compound & symmetry & system & theory & remark & result \\
\hline
amorphous ternary oxide containing indium and gallium in a mole ratio of 1 to 1 & - & O atom (neighbours Ga at 2.00 Å (which has 6 O), Ga at 2.01 Å (5 O), In at 2.09 Å (4 O), In at 2.36 Å (6 O)), defect-free, quenched sample 6, 1 eV broadening, energy scale calibrated to ZnO's measured peak & r2SCAN with a full core hole & not checked against measurements; a learned potential made the glass & peak absorption cross section at the oxygen K edge (1st peak out of 2) 1.00 Mb; O K-edge XANES peak height (absolute cross section, 2nd of 2 peaks) 1.00 Mb \\
adsorbate-free Co (0001) facet & - & In atom (in C2H6In; bonded to 2 C, and to 2 Co of the surface) of the adsorbed product of the step InMe3 → InMe2* + Me*, coverage 1.19 per nm² & PBEsol ΔSCF on r2SCAN+rVV10 geometries & its lab check passed, but had no case like this; its calibration, in a metal, may not carry over; the product may have lower forms & BE(In 3d5/2) relative to the Fermi edge with single-line experimental calibration 443.60 eV \\
amorphous ternary oxide containing indium and zinc in a mole ratio of 5 to 1 & - & In atom (bonded to 5 O; 2.86 Å from the defect) at interstitial H (charge -1; as H on metal; nearest metals In at 1.9 Å, In at 2.0 Å, In at 2.9 Å, Zn at 3.1 Å and Zn at 3.4 Å) & LAK on r2SCAN geometries & such values missed their lab check, which had only other elements; a learned potential made the glass; usually not the lowest form at this charge & C_Q (e²qQ/h) of ¹¹⁵In 272 MHz \\
the gas-phase ligand exchange PtH(CH3)(CO)2 + BH3 → PtH2(CO)2 + BH2CH3 & - & - & CCSD(T)//ωB97X-D3(BJ) & not checked against measurements; its basis overbinds saddles with such heavy atoms, so the barrier is probably too low & activation enthalpy ΔH‡ at 298 K for the singlet pathway from isolated reactants -0.7 kJ/mol \\
reactant complex (RC) for the abstraction WOF$_4$(g) + SiH$_3$(g) → WOF$_3$(g) + SiH$_3$F(g) & - & doublet & ωB97X-D3(BJ) & - & entropy with respect to the infinitely separated reactants (298 K, 1 bar) -127.6 J/(mol K); tungsten–silicon interatomic distance for the additional bond joining the reactants 3.13 Å; W-Si MBO (additional reactant–reactant bond) 0.21; Hirshfeld partial charge summed over the first reactant's atoms -0.14 e; sum of atomic spin populations over the first reactant 0.27 \\
Al(CH$_3$)Cl adsorbed on the mixed aluminum/rhodium-terminated (110) face of RhAl already covered with 5.9 Al(CH$_3$) species per square nanometer & - & 1.01 nm² cell & r2SCAN+rVV10//rev-vdW-DF2 & the same calculation in rev-vdW-DF2 missed its lab check on clean surfaces & formation energy relative to Al(s), CH$_4$(g), HCl(g) and H$_2$(g) -2.07 eV; coverage-induced change in adsorption energy from the clean surface (positive if weaker) 0.19 eV \\
orthorhombic zirconium disilicide (ZrSi$_2$) & Cmcm & interstitial helium diffusion, at the highest saddle for diffusion in three dimensions, He next to 1 Zr and 2 Si & r²SCAN & - & nearest He–Zr separation 1.80 Å; nearest He–Si separation 2.13 Å; He offset from the nearest ideal Zr position 1.54 Å; He jump distance 3.34 Å \\
Pca2₁ Hf$_{0.25}$Zr$_{0.75}$O$_2$ with 6.25% Sc on cation sites, compensated by vacancies on 1.56% of O sites & - & stress-free, one quasi-random Zr23Hf7Sc2O63 cell, uniform polarization reversal with the polar and spacer layers swapping roles & PBEsol & not checked against measurements & ΔE$_{sw}$ (switching barrier) 40.4 meV per formula unit; energy of the polarization-reversed state with respect to the starting state, for a fixed dopant arrangement 13.4 meV per formula unit; half of the polarisation reversal 2P_s along the c-axis 50.2 μC/cm² \\